Calculated properties

Compound  Symmetry  Method  Remark  Formation energy referenced to the R-3m phases of Hf3Fe4In and Zr3Fe4In [meV/atom]
Hf3Zr3Fe8In2  Cm, #8  TM  doubtful: it includes the strain energy of another functional's geometry  -6.253